DFT results

Formula & Space group & System & Functional & Remark & Calculated E$_{g}$ [eV] & expt. \\
\hline
tetragonal yttrium disilicide & - & -1.5% [100] uniaxial strain & DFT-LDA & - & 0.0 & unstrained YSi2 (phase not stated): band gap 0 eV (metallic, no gap) \\
Mg5SSe4 & Immm & - & GW (G₀W₀@r²SCAN) & - & 3.1 & - \\
cassiterite (tin dioxide) & - & uniaxial ε_[100] = +2.4%, ε$_{⊥}$ = 0 & r2SCAN meta-GGA & - & 1.5 & unstrained SnO2 (tetragonal, P42/mnm): band gap 3.6 eV \\
Hg2Te2Se3S & Cm & +1.5% biaxial strain in the (001) plane & r²SCAN+D3(BJ) & - & 0.5 & - \\
zinc-blende aluminum nitride & - & uniaxial ε_[110] = -3%, ε$_{⊥}$ = 0 & HSEsol & - & 4.3 & unstrained AlN (zincblende, F-43m): band gap 5.34 eV \\
K$_{2}$ZrRuO$_{6}$ & No. 225 & - & r2SCAN meta-GGA & doubtful: a missing or small moment may come from starting with too little spin, or none & 0.0 & - \\
KNbS$_{2}$ & No. 187 & - & MGGAC & - & 1.0 & - \\
Mg$_{2}$CdZn$_{3}$Te$_{6}$ & No. 156 & - & LDA (VWN) & - & 0.9 & - \\
HfV$_{3}$P$_{2}$ & No. 107 & - & HSE12s & - & 0.0 & - \\
cesium hydrosulfide (CsHS) & No. 11 & in the CsHSe lattice & HSE06 hybrid DFT & - & 4.0 & - \\
GdVO4 & P4/nbm & -3% uniaxial strain along [110] & HSE06 hybrid DFT & - & 3.7 & - \\
ZrHfNbN$_{3}$ & No. 156 & biaxially strained by -2.25% in the (0001) plane, cell otherwise fixed & HSE06 hybrid DFT & - & 0.0 & - \\
Bi$_{3}$SbSe$_{2}$Te$_{4}$ & No. 160 & +1.5% [1$\bar{1}$00] uniaxial strain & vdW-DF3-opt1 & - & 0.4 & - \\
rhombohedral BiAlO$_{3}$ & - & - & DD-r²SCANH & - & 4.6 & - \\
HfZrCl$_{4}$ & No. 6 & - & DFT-LDA & - & 0.7 & - \\
LaYO$_{4}$ & No. 8 & - & vdW-DF-cx & - & 3.4 & - \\